First-principles data

crystal, system, functional, isotropic hyperfine parameter A_iso of ¹⁴N [MHz], ¹⁴N anisotropic hyperfine constant b (A∥ = a + 2b) [MHz], Voronoi spin population of the atom [electrons]
2H-aluminum nitride, "Hf-O pair (Hf_{Al}–O_{N}), charge +1, spin 1/2, about C1 symmetry, nucleus: N with 4 Al at 1.88 to 1.90 Å, 3.61 Å from the atom with the most spin", PBEsol on HSE06 geometries, 27.4, 1.89, 0.056